We ran r2SCAN+rVV10 on one NO molecule in amorphous SiO2 of ordinary density, built by bond switching (at one cell's lowest site, centred 3.1 Å from the nearest atom of the undisturbed glass, closest contact O to O 2.92 Å, at rest) (remark: the glass is a bond-switching model; the search can miss sites where the gas takes an electron or reacts) and found that its harmonic wavenumber of the guest with the glass held still (highest mode) is 1980 cm-1, its harmonic wavenumber of the guest with the glass held still (2nd highest mode) is 120 cm-1, its harmonic wavenumber of the guest with the glass held still (3rd highest mode) is 110 cm-1, its harmonic wavenumber of the guest with the glass held still (4th highest mode) is 80 cm-1, its harmonic wavenumber of the guest with the glass held still (5th highest mode) is 70 cm-1 and its harmonic wavenumber of the guest with the glass held still (6th highest mode) is 60 cm-1.

We ran r2SCAN meta-GGA on an In atom (bonded to 5 O; 2.52 Å from the defect) at an O vacancy holding two H (charge +2; as one H on metal and a hydroxyl; the missing O was bonded to 2 In and 1 Zn; nearest metals Zn at 1.8 Å, In at 2.2 Å, In at 2.5 Å, In at 3.4 Å and In at 3.4 Å) in amorphous In-Zn-O with In:Zn = 5:1 (remark: not checked against measurements; a learned potential made the glass; without the cell's charged background, about 0.2 eV higher per unit of positive charge; with the core hole its sign may differ) and found that its initial-state In 1s binding-energy shift (relative to its element's mean in the defect-free film) is 0.33 eV and its initial-state In 1s binding-energy shift (relative to the same atom without the defect) is 0.02 eV.

We ran harmonic transition-state theory on r2SCAN+rVV10//rev-vdW-DF2 on the reaction AlH3(N(CH3)3)* → AlH2(N(CH3)3)* + H* on Al/Ir-terminated IrAl(110) precovered with 2.9 PF3 per nm² (1.02 nm² cell) (remark: the same calculation in rev-vdW-DF2 missed its lab check on clean surfaces' barriers; may be too fast, as any rise to the separated fragments isn't counted) and found that its log10 of the reaction probability per collision from the gas (300 °C, if the layer doesn't block it) is 0.0.

When a freestanding (0001) thin film (t = 1.3 nm) of tantalum nitride (P6̄m2) (thickness 9 atomic layers, two Ta-terminated surfaces, plus an ordered top-side N adlayer, areal density 6.7 at./nm², T = 300 K, I ∥ [11̄00]) is calculated with RPBE on rescaled r2SCAN geometries (remark: not checked against measurements; a slightly lower magnetic state may exist; for the clean film: functionals differ widely on its moments), the ratio to the clean film's ballistic conductance (along the same crystal direction) is 0.810.

When adsorbed Si₂H₆ reacting with adsorbed F to give adsorbed SiH₃SiH₂ plus adsorbed HF on the Si-terminated (101̄2) surface of TaSi₂ precovered with 15.7 F per nm² (1.53 nm² of surface per periodic cell) is calculated with r2SCAN+rVV10//rev-vdW-DF2 (remark: the same calculation in rev-vdW-DF2 missed its lab check on clean surfaces' barriers; the surface itself rearranges; the layer rearranges into a lower form than its reference; an adsorbed state may be short-lived; the layer has a lower arrangement that the search missed; the search may have missed a lower arrangement of the layer; may include a further rebuilding of the surface), the reverse activation barrier from the separately adsorbed products is 1.31 eV.

When (Y, V) co-doped monoclinic HfO₂ (P21/c) with 6.25% Y and 6.25% V on the cation sites (cell and ions relaxed to zero stress, single Hf₂₈Y₂V₂O₆₄ SQS cell) is calculated with HSE06 hybrid DFT (remark: not checked against measurements), the shortest edge of the pseudocubic cell is 5.122 Å, the middle edge of the pseudocubic cell is 5.154 Å and the longest edge of the pseudocubic cell is 5.348 Å.

We ran optB86b-vdW on r2SCAN geometries on Cr solute in zirconium nitride (Fm3̄m) (rich limits from the elemental reference phases or the onset of spontaneous vacancy formation, neglecting secondary compound phases) (remark: not checked against measurements) and found that its equilibrium activation energy of diffusion as an interstitial, from its most stable site (Zr-rich) is 4.88 eV and its equilibrium activation energy of diffusion as an interstitial, from its most stable site (N-rich) is 7.70 eV.

When SiMe3(NMe2) adsorbed on bare 4H-SiC(11-20) (coverage 0.93 per nm², reacted: split into SiC4H12N (on C and Si) and CH3 (on Si), 1 Si-C bond opened) is calculated with ωB97M-V//r2SCAN+rVV10 (remark: the same calculation in r2SCAN+rVV10 missed its lab check; other products may be lower), the reactive adsorption energy from the gas (negative if exothermic) is -4.52 eV.

We ran r2SCAN on r2SCAN+rVV10 geometries on a surface O atom (bonded to 2 Zn, and to Cl of the adsorbate; 1.6 Å below the adsorbate-free surface's top heavy atom) beside reacted ClF3 (split into ClF2 (on O and Zn) and F (on Zn)) on wurtzite ZnO(101̄0) bearing 11.9 F per nm² after fluorination (at a coverage of 0.75/nm²) (remark: the surface is metastable, as it has a lower form; other products may be lower; less sure, as electrons probably drifted into a level that the hole pulls down) and found that its Bader charge of O (with the core hole, counting its charge) is -0.57 e.

We ran ωB97X-D3(BJ) on the gas-phase abstraction reaction of O atoms with Pt(CH₃)₂(CO)₂ to give Pt(CH₂)(CH₃)(CO)₂ and OH and found that its reaction entropy at 298 K and 1 bar is 21.8 J/(mol K) and its zero-point contribution to the reaction enthalpy is -12.2 kJ/mol.

When a Ga atom (bonded to 5 O; 3.51 Å from the defect) at interstitial H (charge -1; as H on metal; nearest metals In at 1.8 Å, In at 1.9 Å, Zn at 2.7 Å, Zn at 3.0 Å and In at 3.2 Å) in amorphous InGaZnO_x (In/Ga/Zn molar ratio 2/1/1) is calculated with r2SCAN meta-GGA (remark: such values missed their lab check; a learned potential made the glass; usually not the lowest form at this charge), the quadrupole coupling C_Q of ⁷¹Ga is -10.8 MHz and the field-gradient asymmetry η is 0.64.

We ran PBEsol on r2SCAN geometries on a recoiling B atom in BN (F-43m) (bonded to 4 N, 184-atom cell at 0 K, kicked about 3° off [110], 38° from pointing at a bonded neighbour, on a line that passes 0.1 Å from the B atom 2.5 Å ahead, one trajectory after a recoil of 27.1 eV) (remark: not checked against measurements) and found that its energy stored in the relaxed damage is 14.05 eV.

When Al_4/β-Si₃N₄(101̄0), NH₂ density 4.5 nm⁻², NH density 4.5 nm⁻² (no reaction with the surface) is calculated with HSE06+D3(BJ)//r2SCAN+rVV10 (remark: the same calculation in r2SCAN+rVV10 missed its lab check; may include a change of the surface itself), the energy of the heaped or upright form less the flat-lying form is 0.53 eV.

We ran r2SCAN+rVV10 on the reaction O-Sn(OMe)3* + H2O → O-Sn(OH)(OMe)2* + MeOH (co-reactant's ligand exchange; following O-H* + Sn(OMe)4 → O-Sn(OMe)3* + MeOH; the grafted Sn is bonded to two O and one OH of the surface) on hydroxylated β-Ga2O3(010), with 5.8 terminal OH and 5.8 bridging OH per nm² (1.37 nm² cell) (remark: not checked against measurements) and found that its adsorption energy before reaction (negative if bound) is -0.72 eV, its reaction energy (from the separated reactants to the separated products) is -0.03 eV, its reaction energy (from the separated reactants to the adsorbed products, before desorption) is -0.42 eV and its desorption energy of the gaseous product is 0.39 eV.

When one Ar atom in HfAl₂O₅ (amorphous) (at one cell's bottleneck, in a ring of 4 Al, 1 Hf and 5 O atoms, centred 1.84 Å from the nearest atom of the undisturbed glass, closest contact Ar to O 2.38 Å) is calculated with transition-state theory on r2SCAN+rVV10 (remark: not checked against measurements; a learned potential made the glass; uncertain by an order of magnitude or more; a real film may be far more permeable), the log10 of the permeability in mol/(m s Pa) (that cell's, dilute gas, 25 °C) is -94.4, the log10 of the permeability in mol/(m s Pa) (that cell's, dilute gas, 200 °C) is -64.9 and the log10 of the permeability in mol/(m s Pa) (that cell's, dilute gas, 400 °C) is -49.9.

When a freestanding (0001) thin film (t = 1.28 nm) of tungsten carbide (P6̄m2) (9 atomic layers, W-terminated on both sides, ordered Cl adlayer of 6.8 atoms/nm² on the top surface) is calculated with r2SCAN meta-GGA, the height of Cl above the film's highest atom is 1.78 Å and the shortest distance from adsorbed Cl to W is 2.48 Å.